DFT results

Task: estimate the optPBE-vdW result for the (010) face of GaNbO4 (gallium niobate) in Pnc2 (9.3 Å thick film).
Answer: valence band maximum below the vacuum level 8.9 eV

Task: estimate the r2SCAN result for CdSe2Te2Zn3(11-20) surface in P3m1 (8.4 Å thick film).
Answer: valence band maximum below the vacuum level 5.7 eV

Q: What does PBEsol give for CrI6LiRb2(10-10) surface in P-3m1 (6.8 Å thick film)?
A: The valence band maximum below the vacuum level is 5.2 eV.

Task: estimate the HSE06 result for CuLaS2(11-20) surface in P3m1 (10.1 Å thick film).
Answer: valence band maximum below the vacuum level 4.8 eV

Experiment gives SiO2 (amorphous) an ionisation energy of 9.4 eV.
Task: estimate the r2SCAN result for alpha-cristobalite silica(001) surface (8.8 Å thick film).
Answer: valence band maximum below the vacuum level 8.3 eV

Q: What does HSE06 give for F6MgZn2(10-10) surface in P-31m (8.8 Å thick film)?
A: The valence band maximum below the vacuum level is 9.3 eV.

Q: What does PBEsol+D3 give for the (001) surface of K2MgH4 in I4/mmm (13.4 Å film)?
A: The valence band maximum below the vacuum level is 3.6 eV.

Q: What does PBEsol give for Pb4SSe2Te(001) surface in C2/m (21.3 Å thick film)?
A: The valence band maximum below the vacuum level is 5.1 eV.

Q: What does PBEsol give for CuS4SrTa(110) surface in P21/m (9.2 Å thick film)?
A: The valence band maximum below the vacuum level is 5.6 eV.

Q: What does LDA give for As2In5PSb2(100) surface in I-4m2 (4.4 Å thick film)?
A: The valence band maximum below the vacuum level is 4.8 eV.

Q: What does LDA give for the (100) surface of AgTaO3 in P4/mbm (11.0 Å film)?
A: The valence band maximum below the vacuum level is 6.6 eV.

Q: What does PBEsol give for HKPd(100) surface in Cmcm (13.6 Å thick film)?
A: The valence band maximum below the vacuum level is 3.1 eV.